{"formula": "trigonal TaGeAs", "sg": "P3_212", "xc": "PET-OMat-S (machine-learned potential)", "B0 [GPa]": 145}
{"formula": "orthorhombic SrCaNi2Zn", "sg": "Imm2", "xc": "HSE06", "remark": "without LO-TO splitting", "highest Γ-point phonon frequency [cm^-1]": 206}
{"formula": "monoclinic CuHg2TlTe4", "sg": "Cm", "xc": "HISS", "V/N [Å3/atom]": 32.8}
{"formula": "orthorhombic Hf2ZrAu3Ag3Zn3", "sg": "Imm2", "xc": "r²SCAN+D3(BJ)-ATM", "calculated E_gap [eV]": 0.00}